Calculated properties

* Cu(111) (clean surface), ordered monolayer of the amine C10H6F17N (R-NH2 → RNH2*, R = 1H,1H,2H,2H-perfluorodecyl), molecules packed at 2.6 per nm², 1 to a cell: rev-vdW-DF2 (remark: this kind of calculation missed its lab check; such tilts were far too large) angle between the chain axis and the surface normal 49 °